Calculations on GaAs (F-43m) with 6.25% of the As atoms replaced by Te (1.4×10²¹ cm⁻³) (without spin-orbit coupling, periodic arrangement of neutral dopant atoms, undoped bulk r2SCAN cell dimensions) with LAK on r2SCAN geometries (remark: not checked against measurements) yield a zone-folding-corrected Fermi velocity ratio v$_F$(doped)/v$_F$(undoped band) of 0.99, a spectral weight of the unfolded band at the Fermi surface of 98 %, a Te-projected weight of the band at E$_F$ of 4.2 % and a projection of the pristine host band onto the atom the dopant replaces, at the Fermi surface of 2.4 %.
With scalar-relativistic CCSD(T), we obtain for an isolated neutral Ga–Zr atom pair (spin-polarized (unrestricted), lowest state found) (remark: unlike r2SCAN's) a difference between the numbers of majority- and minority-spin electrons at 1 Å of 1 and a difference between the numbers of majority- and minority-spin electrons at 2 Å of 1.
Calculations on a perovskite cell of 8 SrTiO$_3$ units with 5 of its titanium atoms replaced by tin (single SQS, zero stress, space group P1) with r2SCAN+rVV10 (remark: not checked against measurements; its symmetry isn't settled) yield an oxygen character of the valence-band-edge states of 0.97, a Ti contribution to the conduction band minimum of 0.87 and an O contribution to the conduction band minimum of 0.10.
With scalar-relativistic PBE0, we obtain for an isolated pair of neutral Ti and Cu atoms (lowest electronic state found, relative to the separate atoms) (remark: not checked against measurements) a V(r = 0.5 Å) of 1113.0 eV, a V(r = 0.6 Å) of 574.7 eV, a V(r = 0.7 Å) of 319.5 eV, a V(r = 0.8 Å) of 189.5 eV, a V(r = 0.9 Å) of 116.5 eV and a V(r = 1 Å) of 72.13 eV.
With harmonic transition-state theory on optB88-vdW//rev-vdW-DF2, we obtain for CH$_3$CH$_2$CH$_2$C(ads) → CH$_3$CH$_2$CHC(ads) + H(ads) on the Ir(211) surface (remark: the same calculation in rev-vdW-DF2 missed its lab check on barriers) a 200 °C forward rate constant, log10(k/s⁻¹) of 8.4, a 300 °C forward rate constant, log10(k/s⁻¹) of 9.2, a 400 °C forward rate constant, log10(k/s⁻¹) of 9.8 and a log10 of the reverse rate constant in s⁻¹ at 300 °C, per site at unit coverages of 6.0.
Calculations on the Σ19 (532)[-111] symmetric tilt grain boundary in rock-salt TiN with DFT (PBEsol) (remark: not checked against measurements) yield a grain boundary energy per unit area of 2.732 J/m².
With RPBE//rev-vdW-DF2, we obtain for the surface reaction cyclo[C(CHCH$_3$)CHCHCHCH](ads) → cyclo[C(CHCH$_2$)CHCHCHCH](ads) + H(ads) on Rh(111) a forward activation barrier from the adsorbed reactant of 0.75 eV and an E$_{TS}$ relative to the gas-phase reactant of -0.90 eV.
Calculations on the reaction PH3(g) → PH2* + H* (dissociative adsorption) at two top atoms that surface each other across a trough (bare Si and bare Si) on otherwise hydrogen-terminated Si(110) surface (in-plane supercell area 1.25 nm²) with r2SCAN+rVV10 (remark: this method missed its lab check on barriers; no saddle was found; the barrier from the intact adsorbed state is unknown) yield an E$_a$ (relative to the path's starting point) of 0.00 eV.
Calculations on the reaction RuH2(PF3)2* → RuH(PF3)2* + H* on Ru/Si-terminated CsCl-type RuSi(110) with harmonic transition-state theory on optB88-vdW//rev-vdW-DF2 (remark: the same calculation in rev-vdW-DF2 missed its lab check on barriers) yield a 200 °C forward rate constant, log10(k/s⁻¹) of 8.7, a 300 °C forward rate constant, log10(k/s⁻¹) of 9.5, a 400 °C forward rate constant, log10(k/s⁻¹) of 10.0 and a log10 of the reverse rate constant in s⁻¹ at 300 °C, per site at unit coverages of 10.2.
Calculations on the reaction Ta(N(CH3)2)4(NH)* → Ta(N(CH3)2)3(NH)* + N(CH3)2* on N-terminated ε-TaN(10-11) with r2SCAN+rVV10//rev-vdW-DF2 (remark: the same calculation in rev-vdW-DF2 missed its lab check; no saddle, as the path falls straight to the products) yield an energy barrier of the proposed pathway from the adsorbed reactant of 0.37 eV.
Calculations on a free-standing HfO$_2$ slab (parent phase: polar orthorhombic Pca21, orientation: (101), cation layers: 8) (polar axis along c, 1×2 cell, F⁻ adsorption on the positive face and F-for-O substitution on the negative face, 3 of each per 73 Å² cell) with one-shot HSE06 on r2SCAN+rVV10 orbitals and geometries (remark: not checked against measurements) yield a relative energy of the parent bulk polymorph, referenced to bulk monoclinic P21/c of 71.9 meV per cation and an ionisation energy minus that of the adsorbate-free film (taken from the bulk valence band edge, mean of both sides) of 1.01 eV.
With B2GP-PLYP-D3(BJ)//ωB97X-D3(BJ), we obtain for gaseous BMeEt (name: ethyl(methyl)boron) an adiabatic ionization energy (AIE) of 5.92 eV.